formula; space group; case; functional; remark; weakest principal silicon-29 hyperfine coupling [MHz]; ²⁹Si hyperfine parameter A_2 (principal values ordered by magnitude) [MHz]; largest-magnitude principal component of A(²⁹Si) [MHz]
diamond cubic Si; Fd-3m; Cd on Si's site, charge -1, spin 1/2, about Cs symmetry, nucleus: Si with 4 Si at 2.36 Å, 3.72 Å from the atom with the most spin, mean of 2 alike; HSE06; "sensitive to the k-mesh; the isotropic part lacks core polarization"; -16.2; -16.9; -30.9
4H-SiC; P63mc; P on Si's site next to interstitial C, 4H polytype, charge 0, spin 1/2, on the hexagonal site of Si, about Cs symmetry, nucleus: Si with 4 C at 1.83 to 1.89 Å, 3.62 Å from the atom with the most spin, mean of 2 alike; HSE06; the isotropic part lacks core polarization; -12.0; -12.1; -15.0